First-principles data

P on the Se site (PSe) (site 1 of 2) in YCu2BiO2Se2 (P4mm) (substitution level 1/8) was studied in HSE06 (remark: doubtful), where its total spin magnetic moment of the cell equals 1 Bohr magnetons.
Within HSEsol, the (010) surface of InAlBP3 (Imm2) (slab thickness = 9.2 Å) (remark: doubtful: the gap is so narrow that the bands may be crossed or inverted) is found to have a theoretical E_g^dir of 0.997 eV.
Co7Cu (Imm2) was studied in PBEsol, where its lowest ω_opt(Γ) (< 0 if imaginary) equals 106.0 cm⁻¹.
Within PBEsol, the (001) surface of TaW5Mo6 (Immm) (slab thickness = 6.7 Å) is found to have an average DOS within approximately ±0.2 eV of the Fermi level of 0.917 states/eV per atom.
D019 WCo3 was studied in LDA, where its magnetic moment per atom equals 0.16 μB/atom.
P on the O site (P_O) (3-fold site) in Mg3V2O8 (R-3m) (substitution level 1/32) was studied in LDA (remark: doubtful: it includes the strain energy of another functional's geometry), where its substitutional energy equals 6.69 eV.
Within vdW-DF-cx, Ti5Pt (Cmmm) (remark: doubtful: it includes the strain energy of another functional's geometry) is found to have a ΔE_f of -0.37 eV/atom.
Within HSE06, Sc2TiRh5B2 (P4/mbm) is found to have an average DOS within approximately ±0.4 eV of the Fermi level of 0.180 states/eV per atom.
Within LDA, the (101) surface of FeIn2Se4 (I-42m) (10.3 Å film) is found to have an average DOS within approximately ±0.2 eV of the Fermi level of 0.561 states/eV per atom, a DOS spin polarization near E_F of -99.85 % and a largest on-site spin moment of 3.353 Bohr magnetons.
Within revTPSS, YVSe4 (I41/a) is found to have an average volume per atom of 24.9 Å³ per atom.
Within HSE06, the (11-20) surface of NiCuAl3 (R3m) (slab thickness = 8.3 Å) (remark: doubtful: it includes the strain energy of another functional's geometry) is found to have a surface formation energy of 1.39 J m⁻².
chalcopyrite CuGaS2 was studied in HSE06, where its lattice parameter a equals 5.365 Å and its length of lattice vector c equals 10.53 Å. As measured, it has a = 5.35 Å (chalcopyrite, 300 K).